Calculated properties

crystal  symmetry  case  functional  remark  result
orthorhombic VFe₂SnPb₂  Amm2  -  PBEsol+DMFT  -  max. long-lived d moment (PM state) 2.065 μ_B; largest instantaneous d-shell moment m_inst 2.449 μ_B
Fe3Ge  Fm-3m  -  PBEsol+DMFT  -  max. long-lived d moment (PM state) 2.352 μ_B; largest instantaneous d-shell moment m_inst 2.608 μ_B
VFePt2  P4/mmm  neutral V vacancy, 32-atom cell  PBEsol+DMFT  -  max. long-lived d moment (PM state) 2.300 μ_B; largest instantaneous d-shell moment m_inst 2.646 μ_B
Fe2HfF8  I-42m  (110) surface, 10.4 Å film  PBEsol+DMFT  -  max. long-lived d moment (PM state) 3.930 μ_B; largest instantaneous d-shell moment m_inst 3.939 μ_B
TiNb2Cu  P4mm  -  PBEsol+DMFT  -  max. long-lived d moment (PM state) 0.157 μ_B; largest instantaneous d-shell moment m_inst 1.769 μ_B; mass enhancement factor 1.134
Ga2Te5  I4/m  Cr substituting for Ga, 1 in 8  PBEsol+DMFT  -  max. long-lived d moment (PM state) 3.670 μ_B; largest instantaneous d-shell moment m_inst 3.844 μ_B
4H-SiC  -  Ni substituting for Si (NiSi) (site 1 of 2), 6.25% Ni  PBEsol+DMFT  -  max. long-lived d moment (PM state) 0.212 μ_B; largest instantaneous d-shell moment m_inst 1.153 μ_B
HfFe2Al  P4/mmm  -  PBEsol+DMFT  -  max. long-lived d moment (PM state) 0.447 μ_B; largest instantaneous d-shell moment m_inst 1.716 μ_B
(110) tetragonal Co₃Pt₄Cu surface  P4/mmm  3.8 Å film  PBEsol+DMFT  -  max. long-lived d moment (PM state) 1.897 μ_B; largest instantaneous d-shell moment m_inst 2.029 μ_B
trigonal NiI₃  P321  -  PBEsol+DMFT  -  max. long-lived d moment (PM state) 0.299 μ_B; largest instantaneous d-shell moment m_inst 1.024 μ_B; mass enhancement factor 1.264
hexagonal Ba₃CaRu₂O₉  P6₃/mmc  -  PBEsol+DMFT  not the ground state; doubtful: the result may owe much to the strain of another method's geometry  max. long-lived d moment (PM state) 1.592 μ_B; largest instantaneous d-shell moment m_inst 2.143 μ_B
(010) monoclinic MnCO₃ surface  P2/c  14.3 Å film  PBEsol+DMFT  not the ground state  max. long-lived d moment (PM state) 4.875 μ_B; largest instantaneous d-shell moment m_inst 4.888 μ_B